Crystal	Symmetry	Case	Functional	Result
SrAu4Sb4	I4/m	-	r2SCAN+SOC	DOS near E_F (about ±0.2 eV) 0.236 states/eV per atom
NiCo4Pd	P3m1	with the lattice vectors of PtCo4Pd	OFR2	DOS near E_F (about ±0.2 eV) 0.886 states/eV per atom; spin polarization around the Fermi energy -63.03 %; highest spin magnetic moment among all atomic sites 1.858 μB